Calculated properties

orthorhombic Zr$_2$CdIn$_3$ (space group Cmmm), (131) slab
functional: DFT-r2SCAN
remark: on (131), N next to In and Zr, H to Zr
E$_{ads}$(dissociated NH$_3$, adjacent fragments, r2SCAN): -1.27 eV

CaO, phosphorus interstitial ($\mathrm{P_{i}}$)
functional: r²SCAN, against HSE06's band edges
donor CTL below the CB minimum: 2.52 eV
acceptor ionization energy: 2.80 eV
depth ΔE of the deepest defect level from the closer of E$_c$ and E$_v$: 2.52 eV

hexagonal SrPd$_2$Pt$_3$ (space group P6/mmm)
functional: DFT-PBEsol
ρ$_{calc}$: 13.52 g cm⁻³
decomposition energy (negative if stable): -11 meV/atom
D(E$_F$): 0.60 per eV per atom

monoclinic Sr$_{15}$Cu$_8$PdO$_{24}$ (space group C2)
functional: r²SCAN+U
atomic volume: 14 Å³ per atom

RaInAlSe4 (space group P4/nbm)
functional: r²SCAN+rVV10
atomic volume: 32 Å³ per atom

tetragonal Pd$_3$Au$_2$Bi (space group P4/mmm)
functional: DFT-r2SCAN
magnetization M: 0.0 μB/atom

Li2Mg2Ag5 (space group P-1), (2-10) surface
functional: DFT-r2SCAN
surface energy γ: 0.9 J m-2

hexagonal TiGe$_2$ (space group P6$_2$22), (22-43) slab
functional: DFT-r2SCAN
WF: 4.2 eV